With r2SCAN+rVV10, we obtain for the etch step F(g) → F (on the site's own Ge), with the surface's Ge-Ge parted (the first reaction of F• near the Ge-Ge back bond of (*Ge)(*GeF)GeF2; once the site has reacted with 1 F2) on Ge(110), with one F on each top Ge atom (1.36 nm² cell) a length of the new Ge-F bond in the product of 1.72 Å.